Simulation summary

2H-tungsten telluride, free-standing 2D crystal, 2 layers
functional: vdW-DF2
remark: doubtful
hole mass (harmonic mean over directions): 0.445 m_e

MgSnSSe (R3m, No. 160), (112̄0) face, 7.8 Å film
functional: DFT-LDA
surface energy: 0.5 J/m²

4H hexagonal elemental silver, (0001) face, 7.0 Å film
functional: r²SCAN+D3(BJ)
work function: 4.6 eV
observed: Ag (phase not stated): work function 4.64 eV (one particular crystal face)

NbSnS₄ (P2/m, No. 10), free-standing 2D crystal, 1 layer
functional: r²SCAN+D3(BJ)
work function: 5.7 eV

Y₃Si₂I (P3̄m1, No. 164), (112̄0) face, 6.2 Å film
functional: PET-OMat-S (machine-learned potential)
surface energy: 1.1 J/m²

Ge3Si7 (Cm), Ga substituting for Si (site 6 of 7), 1 in 21
functional: DFT-LDA
remark: doubtful
substitution energy: 0.5 eV

Cu₂CdTiS₄ (I4̄2m, No. 121), (100) face, 8.2 Å film
functional: GGA-PBE
ionization potential: 6.1 eV

TaSiC₂ (P3m1, No. 156), neutral point defect V_{C} (site 2 of 6), 36-atom cell, from the pure elements
functional: MACE-MPA-0 (machine-learned potential)
formation energy: 0.7 eV

tantalum diarsenide (TaAs₂) (C2/m, No. 12)
functional: HSE06 hybrid DFT
calculated gap between filled and empty levels: 0.053 eV

zinc-blende magnesium selenide (F4̄3m, No. 216), point defect In_{Mg}, 1 in 27
functional: r²SCANh
calculated widest gap near the Fermi level: 2.557 eV
calculated gap between filled and empty levels: 0.183 eV
net spin moment of the cell: 1 μB
largest spin moment on one atom: 0.242 μB
observed: undoped MgSe (zincblende, F-43m): band gap 4.0 eV

Pb3SnO4 (Pm), sheet, 1 layer
functional: DFT-LDA
cleavage energy: 0.3 J/m²

TiCo₆Si₂Ge₄ (P6̄m2, No. 187)
functional: DFT-LDA
remark: doubtful: it includes the strain energy of another functional's geometry
energy of mixing from TiCo6Ge6 and TiCo6Si6 in the P6/mmm structure: -1.847 meV/atom

In₂Ga₃AlAs₅P (P1, No. 1)
functional: DFT-LDA
mean electron effective mass: 0.04 electron masses

rutile titania, (001) face, 5.9 Å film
functional: revPBE
electron affinity: 3.9 eV
observed: TiO2 (rutile, P42/mnm): electron affinity 4 eV (single crystal, derived from Au barrier height, assuming effective mass 9 m0, Au Schottky barrier)

AlCu (R3̄m, No. 166), point defect Cd_{Al}, 1 in 16
functional: GGA-PBE
density of states within about 0.4 eV of the Fermi level: 0.302 states/eV per atom

GeSc₂SeTe₃ (Imm2, No. 44)
functional: GGA-PBEsol
volume: 27 Å³ per atom